Simulation summary

| Compound | Symmetry | Functional | Result | experimental value |
|---|---|---|---|---|
| AsBiISSbTe3 | R3m, No. 160 | rev-vdW-DF2 | mass per unit volume 6.32 g/cc; E_hull (compound itself excluded from the hull) 26 meV/atom | - |
| LaGdFe2O6 | Pm | r2SCAN | mass per unit volume 6.74 g/cc; cohesive energy 6.07 eV per atom | - |
| Mg2Cd2Te3I2 | I-4m2 | rev-vdW-DF2 | mass per unit volume 4.56 g/cc; E_hull (compound itself excluded from the hull) 29 meV/atom | - |
| SiZr2 | I4/mcm, No. 140 | r2SCAN | mass per unit volume 6.01 g/cc; E_hull (compound itself excluded from the hull) -46 meV/atom; cohesive energy 6.18 eV per atom; DOS at E_F 0.44 per eV per atom | density = 5.99 g/cm³ (tetragonal, theoretical density) |
| GaO6SbSn | P4_2nm, No. 102 | r2SCAN | mass per unit volume 6.70 g/cc; E_hull (compound itself excluded from the hull) -6 meV/atom; cohesive energy 4.68 eV per atom | - |
| tetragonal OSZr | - | r2SCAN | mass per unit volume 5.60 g/cc; E_hull (compound itself excluded from the hull) 29 meV/atom; cohesive energy 6.60 eV per atom | OSZr (cubic, P213): density = 4.87 g/cm³ |
| Cu3Nb2O8 | P-1, No. 2 | r²SCAN+U | mass per unit volume 5.59 g/cc; E_hull (compound itself excluded from the hull) 16 meV/atom | - |
| Pb2TiSnO6 | R3 | r2SCAN | mass per unit volume 8.65 g/cc; cohesive energy 5.11 eV per atom | - |